compound, space group, case, theory, result, lab value
Y3Cu8MgO16, P1, -, r²SCAN+U, density ρ 5.91 g/cm3; signed distance to the hull of all other phases (positive above) 30 meV per atom, -
MgBe₂S₃, "R3m, #160", -, GW (G0W0 from r²SCAN), calculated bandgap 4.5 eV, -
Cd₂Te₃I₂Br₂, "P2₁/m, #11", -, r²SCAN+D4, formation energy from the elements -0.6 eV per atom, -
Al2O3, C2/m, temperature: 300, "Boltzmann equation in PET-MAD, on a structure that the potential relaxed and DFT didn't", "orientationally averaged κph at T = 300 K from the BTE with MLIP force constants 36.18 W m-1 K-1; lattice contribution to the thermal conductivity at 300 K, maximum over all directions (Boltzmann transport, machine-learnt potential) 45.55 W m-1 K-1; phonon thermal conductivity κph in the direction where it is lowest, from the Boltzmann equation with an ML potential at 300 K 25.64 W m-1 K-1; lattice thermal conductivity anisotropy ratio κ_max/κ_min at 300 K (BTE, machine-learned potential) 1.78; direction-averaged LTC in the isotopically pure limit at 300 K (MLP-based phonon BTE) 36.24 W m-1 K-1; phonon ⟨Γ/ω⟩ at 300 K (MLIP, BTE) 0.73 %", "Al2O3 (alumina): thermal conductivity = 30 W/(m K) (ceramic, 298 K)"
Ag₂MgGeTe₄, "Pmn2₁, #31", "temperature: 900, bands: hse06, carriers: holes, doping: 19", strained cells' stresses (r²SCAN), P-wave modulus M as provided to AMSET 59 GPa, -
ordered Cd₀.₅Zn₀.₅Sb, "P2₁/c, #14", -, r²SCAN's bands fitted to HSE06's (with spin-orbit coupling), Eg used (HSE06+SOC) 0.36 eV, -
BeAlAsSe, "R3m, #160", -, "HSE06 with spin-orbit coupling where it matters, at 300 K", hole density-of-states effective mass (HSE06) 0.50 m_e, -
HgZn₂, "Cmcm, #63", -, r²SCAN+rVV10, magnetic moment per atom 0.0 μ_B/atom, -
Ir₂B, "P4₂/mnm, #136", -, DFT (r2SCAN), formation energy from the elements 0.1 eV per atom, -
Zn₄(NH₂)₄ClF₃, "Cm, #8", -, DFT (r2SCAN), volume 14 A^3/atom, -
TiNbVO6, P21, -, "HSE06, on the structure from r²SCAN, of the electrons alone, at long wavelengths", index of refraction 2.414; refractive index anisotropy (Δn) 0.134, -
V4C7S8, P-3, -, DFT (r2SCAN), calculated bandgap 0.0 eV, -